We ran DFT-r2SCAN on NaLuPdO3 (space group C2/m) and found that its Vzz(Na) is -0.64 ×10²¹ V/m², its η of the EFG at Na is 0.86, its abs(CQ) for Na is 1.60 MHz, its highest Na NQR frequency is 0.894 MHz, its Vzz(Lu) is -17.5 ×10²¹ V/m² and its η of the EFG at Lu is 0.42.

We ran r2SCAN+rVV10 on AgPdSbSe3 (space group P212121) and found that its band gap pressure coefficient is -40.6 meV/GPa, its calculated band gap volume deformation potential is 1.46 eV, its calculated dE_g^dir/d ln V is 1.73 eV and its bulk modulus under hydrostatic loading is 35.9 GPa.

When Ba2SrPd4Sb3 (space group P-4m2) is calculated with r2SCAN+rVV10, the calculated fundamental gap including spin–orbit effects is 0.00 eV.

When RhPd2Ga8 (space group C2/m) is calculated with DFT-r2SCAN, the ε1 at 633 nm is -7.2 and the ε2 at 633 nm is 23.

We ran r2SCAN+rVV10 on Ag2AlSbSe4 (space group P1) and found that its abs(CQ) for Sb is 135 MHz and its highest Sb NQR frequency is 40.2 MHz.

We ran DFT-r2SCAN on FeNi14Ir (space group Amm2) and found that its avg. Bader vol. (Fe) is 9.7 Å^3, its avg. Bader vol. (Ni) is 10.7 Å^3 and its avg. Bader vol. (Ir) is 15.9 Å^3.

We ran r2SCAN+rVV10 on Na3CeCl7 (space group Cm) and found that its electron effective mass mn* (density of states) is 47 mₑ, its effective conduction band density of states (300 K) is 8.1e+21 cm⁻³, its E_CB2 − E_CB1 is 0.03 eV, its effective mass (holes) is 3.5 mₑ, its m*_DOS,h is 4.1 mₑ and its effective valence band density of states (300 K) is 2.1e+20 cm⁻³.

When Mg7PdIn2 (space group C2/c) is calculated with DFT-r2SCAN, the avg. Bader vol. (Mg) is 9.2 Å^3, the avg. Bader vol. (Pd) is 54.7 Å^3 and the avg. Bader vol. (In) is 48.7 Å^3.

When ScCo6Ga5 (space group Cmmm) is calculated with DFT-r2SCAN, the average partial charge on scandium by Bader partitioning is 1.44 e, the average partial charge on cobalt by Bader partitioning is -0.41 e and the average partial charge on gallium by Bader partitioning is 0.20 e.

When C11H14O4 (space group P2_1) is calculated with r2SCAN+rVV10, the G is 8.2 GPa, the Young modulus is 21.3 GPa, the Poisson's coefficient ν is 0.30, the density is 1.48 g/cm3, the bulk modulus under hydrostatic loading is 17.1 GPa and the Ranganathan–Ostoja-Starzewski anisotropy index is 1.1.

When C10H11N3OS (space group P-1) is calculated with r2SCAN+rVV10, the heat of formation is -0.05 eV atom⁻¹.

When CsAsIF3 (space group C2/m) is calculated with DFT-HSE06, the calculated band gap Eg is 4.19 eV.